antiperovskite InNTi$_{3}$
functional: r2SCAN+rVV10
mass per unit volume: 6.18 g/cm³
E$_{compound}$ − E$_{competing}$ phases: 27 meV/atom
E$_{coh}$: 5.45 eV/atom
N(E$_{F}$): 0.45 per eV per atom
measured: density = 6.15 g/cm³ (cubic, X-ray density)